Simulation summary

crystal	system	theory	remark	Arrhenius E_des for intact molecular desorption at 250 °C [eV]	log10 k_des (k_des in s⁻¹) for desorption of the intact molecule at 150 °C	log10 k_des (k_des in s⁻¹) for desorption of the intact molecule at 250 °C	log10 k_des (k_des in s⁻¹) for desorption of the intact molecule at 350 °C
amorphous HfO2 with 6.7 OH per nm²	HfCl4 adsorbed on a full inhibitor layer of trimethoxy(phenyl)silane (bound by SiPh(OMe)3 + H* → SiC8H11O2* + CH4O; 2.5 per nm²), less one molecule per cell,, 1.19 nm² cell	transition-state theory on ωB97M-V//r2SCAN+rVV10	not checked against measurements; one patch of a glass that a learned potential made; the reference layer relaxed to a lower form; with estimated vibrations	2.82	-15.3	-8.9	-4.5